{"formula": "Sc3InO6", "sg": "R3", "xc": "MACE-MPA-0 (machine-learned potential)", "volume [Å³/atom]": 12}